{"formula": "ZrIr2Pt", "sg": "P4/mmm", "xc": "LDA", "remark": "doubtful: it includes the strain energy of another functional's geometry", "ΔEf [eV/atom]": -0.83}
{"formula": "PtAu₂", "sg": "Cmcm, no. 63", "xc": "PBEsol", "ΔEf [eV/atom]": 0.06}
{"formula": "TiNbCr4", "sg": "F-43m", "xc": "revTPSS", "ΔEf [eV/atom]": -0.07}
{"formula": "BeCd3Te4", "sg": "Amm2", "xc": "PBEsol", "ΔEf [eV/atom]": -0.32}
{"formula": "MgRh₂", "sg": "Fd3̄m, no. 227", "xc": "HSE06", "ΔEf [eV/atom]": -0.32}
{"formula": "ordered Zn₀.₅Cd₀.₅AlGaO₄", "sg": "C2/m, no. 12", "xc": "PBEsol", "ΔEf [eV/atom]": -2.04}
{"formula": "ZnMn₂SnO₆", "sg": "R3, no. 146", "xc": "mBEEF", "remark": "doubtful: it includes the strain energy of another functional's geometry", "ΔEf [eV/atom]": -1.86}
{"formula": "WMoRuPt", "sg": "Ama2", "xc": "SG4", "ΔEf [eV/atom]": -0.02}